DFT results

crystal & space group & system & method & remark & result & experiment \\
\hline
MgCr$_{2}$Se$_{4}$ & Fd$\bar{3}$m & - & HSE & - & computed minimum direct band gap 2.11 eV & - \\
wurtzite LaN & - & - & TASK & - & computed TASK lowest direct band gap minus fundamental band gap 0.00 eV & - \\
Sr4CaO5 & I4/m & - & r²SCAN & - & κ$_{ph}$,a (300 K, r2SCAN BTE) 6.32 W/(m K); lattice thermal conductivity along the b axis at room temperature (BTE, r2SCAN) 6.32 W/(m K); r2SCAN BTE lattice thermal conductivity along c at room temperature 6.69 W/(m K); Λ$_{50}$ at room temperature (phonon BTE, r2SCAN) 79.0 nm; r2SCAN-BTE orientationally averaged lattice thermal conductivity at room temperature in the isotopically pure limit 6.45 W/(m K); four-phonon contribution to the total scattering rate of heat-carrying phonons at room temperature (BTE, r2SCAN) 9.2 % & - \\
BiRuTe & P2$_{1}$/c & - & r2SCAN+rVV10 & - & density 10.39 g cm⁻³; E$_{compound}$ − E$_{competing}$ phases -29 meV/atom; E$_{coh}$ per atom 4.15 eV atom⁻¹ & - \\
AlTi4ON2 & P63/mmc & - & r²SCAN & - & compression modulus 198 GPa & - \\
Sr3Ga2O6 & Cmc21 & - & r²SCAN & - & compression modulus 48 GPa & - \\
Cu$_{2}$MgSiSe$_{2}$S$_{2}$ & Pmn2$_{1}$ & - & HSE06+D3 & - & computed band gap E$_{g}$ 2.62 eV & - \\
MgVO$_{3}$ & Cmcm & - & Boltzmann equation in r2SCAN+U & without scattering by spins & κ$_{L}$,max/κ$_{L}$,min at 600 K from the r²SCAN+U phonon BTE 1.47; lowest directional κ$_{L}$ at 600 K (r2SCAN+U, phonon BTE) 4.46 W/(m K); average lattice thermal conductivity at 600 K (r2SCAN+U) 5.64 W/(m K) & - \\
Ga5As3Se3 & Pmm2 & (100) surface & r²SCAN & - & surface energy γ 0.56 J m-2 & - \\
Li$_{3}$Co$_{3}$Ge$_{6}$O$_{16}$ & P2$_{1}$ & - & HSE06, on the structure from r2SCAN+U & - & high-frequency relative permittivity 4.04 & - \\
ordered Ge$_{0.125}$Si$_{0.875}$ & P$\bar{4}$3m & - & G0W0@r2SCAN (with r2SCAN's spin-orbit coupling added) & - & computed G0W0+SOC direct band gap 1.09 eV; computed minimum direct gap minus fundamental gap from G0W0 with spin-orbit coupling 0.00 eV & - \\
Zr5Ge4 & P41212 & (210) surface & r²SCAN & - & surface energy γ 1.77 J m-2 & - \\
LiCaUF8 & I-4 & - & r2SCAN+U & - & modulus of elasticity in shear 11 GPa; E 31 GPa & - \\
Rb$_{2}$MnO$_{4}$ & Pnma & - & r2SCAN+U & - & average volume per atom 18.4 A^3/atom & - \\
ordered Mg$_{0.2}$Zn$_{0.8}$Se & I$\bar{4}$ & temperature: 300, grain: 20 & HSE & - & HSE06 κ$_{ph}$(300 K) along the crystallographic c axis from the Peierls–Boltzmann equation 12.29 W/(m K) & - \\
SnNb2O6 & C2/c & (100) surface & r²SCAN & - & VBM depth below vacuum 5.45 eV & - \\
ilmenite-type ZnTiO3 & R-3 & - & BSE on r2SCAN & - & linear dichroism at the O 1s absorption edge 1.17 Mb; Bethe-Salpeter exciton binding energy E$_{b}$ of the first O 1s absorption peak 1.5 eV & - \\
TiSnS$_{2}$ (01$\bar{1}$2) surface & R$\bar{3}$m & - & r²SCAN & - & work function φ 4.57 eV & - \\
ordered In$_{0.5}$Al$_{0.5}$N & Pmc2$_{1}$ & - & r²SCAN & - & average volume per atom 12.8 A^3/atom & - \\
AcOF & F-43m & - & TASK & - & computed TASK lowest direct band gap minus fundamental band gap 0.20 eV & - \\
Sr$_{2}$PdSi$_{3}$ & P6/mmm & - & r²SCAN & - & average volume per atom 23.1 A^3/atom & - \\
LaTiN$_{2}$ & P4/nmm & - & r²SCAN & - & average volume per atom 14.4 A^3/atom & - \\
Ga$_{2}$SnO$_{4}$F$_{2}$ & Pnma & - & HSE & - & computed minimum direct band gap 4.11 eV; computed band gap including spin-orbit coupling 4.12 eV; density 5.45 g cm⁻³; E$_{compound}$ − E$_{competing}$ phases 53 meV/atom & - \\
β-InSe & - & - & r2SCAN+rVV10 & - & κ$_{ph}$,a (300 K, r2SCAN BTE) 10.45 W/(m K); lattice thermal conductivity along the b axis at room temperature (BTE, r2SCAN) 10.45 W/(m K); r2SCAN BTE lattice thermal conductivity along c at room temperature 1.38 W/(m K); Λ$_{50}$ at room temperature (phonon BTE, r2SCAN) 73.2 nm; r2SCAN-BTE orientationally averaged lattice thermal conductivity at room temperature in the isotopically pure limit 7.56 W/(m K); four-phonon contribution to the total scattering rate of heat-carrying phonons at room temperature (BTE, r2SCAN) 16.5 % & InSe (γ, R3m): thermal conductivity 10.42 W/(m K) (in the basal plane), thermal conductivity 0.76 W/(m K) (along c) \\